Computed values

In2Al3AuSe8 (space group P-4), on the lattice of AgAl3In2Se8
functional: HSE
strong optical absorption onset E_onset at 10 μm⁻¹: 3.246 eV
optical reflectance for 589 nm light: 20.57 %
real refractive index (589 nm): 2.649
optical extinction coefficient at a wavelength of 589 nm: 0.159
real refractive index (193 nm): 2.480
optical extinction coefficient at a wavelength of 193 nm: 1.563

InAlW2O8 (space group Cm)
functional: GGA-PBEsol
strong optical absorption onset E_onset at 10 μm⁻¹: 2.951 eV
real refractive index (589 nm): 2.736
optical extinction coefficient at a wavelength of 589 nm: 0.124
real refractive index (193 nm): 1.876
optical extinction coefficient at a wavelength of 193 nm: 0.784

AlScGa4Y2N8 (space group Amm2), -3% uniaxial strain along [001]
functional: DD-r2SCANH
strong optical absorption onset E_onset at 10 μm⁻¹: 4.298 eV
optical reflectance for 589 nm light: 17.16 %
real refractive index (589 nm): 2.414
optical extinction coefficient at a wavelength of 589 nm: 0.000
real refractive index (193 nm): 2.938
optical extinction coefficient at a wavelength of 193 nm: 1.520

chalcopyrite SnZnP2, -2% biaxial strain in the (001) plane
functional: r²SCAN
strong optical absorption onset E_onset at 10 μm⁻¹: 2.165 eV
optical reflectance for 589 nm light: 36.70 %
real refractive index (589 nm): 4.040
optical extinction coefficient at a wavelength of 589 nm: 0.354
real refractive index (193 nm): 1.404
optical extinction coefficient at a wavelength of 193 nm: 2.572

Y2Se3 (space group P-3m1), +2.25% shear strain between [1-100] and [0001]
functional: DFT-LDA
strong optical absorption onset E_onset at 10 μm⁻¹: 2.083 eV
optical reflectance for 589 nm light: 34.28 %
real refractive index (589 nm): 3.757
optical extinction coefficient at a wavelength of 589 nm: 0.487
real refractive index (193 nm): 1.690
optical extinction coefficient at a wavelength of 193 nm: 2.237

SeOCl2 (space group P2_1/m), at 0.5 GPa
functional: HSEsol
strong optical absorption onset E_onset at 10 μm⁻¹: 4.404 eV
optical reflectance for 589 nm light: 12.01 %
real refractive index (589 nm): 2.060
optical extinction coefficient at a wavelength of 589 nm: 0.000
real refractive index (193 nm): 1.500
optical extinction coefficient at a wavelength of 193 nm: 1.107

TiO2 (space group P63/mmc)
functional: r²SCAN
strong optical absorption onset E_onset at 10 μm⁻¹: 4.017 eV
optical reflectance for 589 nm light: 8.458 %
real refractive index (589 nm): 1.820
optical extinction coefficient at a wavelength of 589 nm: 0.000
real refractive index (193 nm): 1.481
optical extinction coefficient at a wavelength of 193 nm: 0.580
lab value: TiO2 (anatase, I41/amd): refractive index 2.5

Ga2ZnS2TeSe (space group P1)
functional: HSE
strong optical absorption onset E_onset at 10 μm⁻¹: 3.362 eV
optical reflectance for 589 nm light: 20.50 %
real refractive index (589 nm): 2.655
optical extinction coefficient at a wavelength of 589 nm: 0.000
real refractive index (193 nm): 2.591
optical extinction coefficient at a wavelength of 193 nm: 1.918